MnCo3 (No. 187) by r2SCAN => free-carrier plasma frequency 5.86 eV, √⟨v_F²⟩ 4.35 ×10⁵ m/s, bulk resistivity × electron mean free path 9.17 ×10⁻¹⁶ Ω m², smallest principal plasma frequency 5.58 eV, plasma frequency along the direction where it is highest 6.00 eV, resistivity × MFP along the best axis 7.90 ×10⁻¹⁶ Ω m²
Cs2BaSnO4 (I-4) by r2SCAN + spin-orbit coupling => spin splitting of the valence band 46 meV, spin-splitting coefficient αVB 0.18 eV Å, CB spin splitting 0.00 meV
RaSrCaMoO6 (No. 216) by r2SCAN => shortest Mo–O bond length 1.92 Å, shortest Ca–O bond length 2.27 Å, shortest Ra–O bond length 2.97 Å, shortest Sr–O bond length 2.97 Å
Na3Tl3CoBr8 (No. 166) by r2SCAN+U+rVV10 => density-of-states mass of conduction electrons 13 m0, effective conduction band density of states (300 K) 1.1e+21 cm⁻³, energy distance to the next-lowest conduction band with the same spin orientation 0.34 eV, mh* 0.78 m0, density-of-states mass md* for holes 1.1 m0, Nv at 300 K 3e+19 cm⁻³